First-principles data

1. BiRhBr6 [C2], sheet, 3 layers: HSE06+D3 energy of cleavage 0.1 J/m2
2. At3 Sb1 [R-3], nanosheet, 3 monolayers: DFT (LDA) energy of cleavage 0.2 J/m2
3. Nb2 Se3 [P3m1], nanosheet, 2 monolayers: r2SCAN+D3(BJ) energy of cleavage 0.5 J/m2
4. In1 S1 Sb1 Te2 [Pm], nanosheet, 2 monolayers: rVV10 energy of cleavage 0.4 J/m2
5. TaS5 [P21/m], sheet, 2 layers: rVV10 energy of cleavage 0.4 J/m2
6. Fe1 O3 Pb1 [R-3], nanosheet, 1L: r2SCAN+rVV10 energy of cleavage 0.3 J/m2
7. S2 Se6 Sn3 Ti1 [Cm], nanosheet, 1L: rVV10 energy of cleavage 0.4 J/m2
8. HfPtSe3Te [C2/m], sheet, 2 layers: rev-vdW-DF2 energy of cleavage 0.4 J/m2
9. S2 Ti1 [P6<sub>3</sub>mc], nanosheet, 2 monolayers: r2SCAN+D3(BJ) energy of cleavage 0.4 J/m2
10. Hf1 Nb1 S6 Zr1 [P312], nanosheet, 4 monolayers: r2SCAN+D3(BJ) energy of cleavage 0.4 J/m2
11. O3 Sn2 [R-3], nanosheet, 2 monolayers: r2SCAN+rVV10 energy of cleavage 0.3 J/m2
12. CuAlTe2 [Pm], sheet, 3 layers: PET-MAD-S 1.6+D3(BJ) (machine-learned potential) energy of cleavage 0.3 J/m2
13. Hf2 Se4 Te2 Ti1 [Cm], nanosheet, 2 monolayers: rVV10 energy of cleavage 0.4 J/m2
14. Cl1 S1 V1 [C2/m], nanosheet, 1L: rVV10 energy of cleavage 0.4 J/m2
15. Te2 Ti1 [P6<sub>3</sub>mc], nanosheet, 2 monolayers: r2SCAN+D3(BJ) energy of cleavage 0.4 J/m2
16. As2 S1 Se2 [R-3m], nanosheet, 1L: HSE06+D3 energy of cleavage 0.3 J/m2
17. At1 Ca1 F1 [P4/nmm], nanosheet, 1L: PET-MAD-S 1.6+D3(BJ) (machine-learned potential) energy of cleavage 0.2 J/m2
18. Ag1 Cu1 S6 [C2/m], nanosheet, 1L: r2SCAN+D4 (remark: doubtful: the cell's symmetry or starting geometry may have kept it from a lower structure) energy of cleavage 0.3 J/m2
19. H1 Se2 V1 [R3m], nanosheet, 2 monolayers: rVV10 energy of cleavage 0.5 J/m2
20. Hf1 S6 Zr2 [P-31m], nanosheet, 2 monolayers: rev-vdW-DF2 energy of cleavage 0.3 J/m2
21. NiCl2 [P63mc], sheet, 1 layer: DFT (LDA) energy of cleavage 0.2 J/m2
22. Hf1 S6 Sn2 [C2/m], nanosheet, 1L: rev-vdW-DF2 energy of cleavage 0.3 J/m2
23. brucite-type H<sub>2</sub>CoO<sub>2</sub>, nanosheet, 1L: r2SCAN+rVV10 energy of cleavage 0.7 J/m2
24. 2H-WS<sub>2</sub> [P6<sub>3</sub>/mmc], nanosheet, 4 monolayers: r2SCAN+D3(BJ) energy of cleavage 0.5 J/m2
25. UO2F2 [R-3m], sheet, 3 layers: rVV10+SOC energy of cleavage 0.3 J/m2
26. Cu2 S3 Zr1 [P2<sub>1</sub>/m], nanosheet, 1L: MACE-MPA-0+D3(BJ) (machine-learned potential) energy of cleavage 0.7 J/m2
27. HgTeCl [P-1], sheet, 1 layer: PET-OMAD-S+D3(BJ) (machine-learned potential) energy of cleavage 0.6 J/m2
28. β-CuI [P-3m1], nanosheet, 1L: HSE06+D3 energy of cleavage 0.2 J/m2
29. Sb1 Se4 Ti1 [C2/m], nanosheet, 3 monolayers: DFT (LDA) (remark: doubtful) energy of cleavage 0.3 J/m2
30. Bi1 Ga1 Sn1 Te1 [R3m], nanosheet, 1L: rVV10 energy of cleavage 0.4 J/m2
31. S8 Se2 Ta2 W3 [Cm], nanosheet, 2 monolayers: rVV10 energy of cleavage 0.5 J/m2
32. S4 V1 W1 [Cm], nanosheet, 1L: rev-vdW-DF2 energy of cleavage 0.4 J/m2